Calculated properties

ordered AlSb0.5As0.5(01-18) (space group R3m) | r2SCAN+rVV10 | E_surf 0.8 J/m^2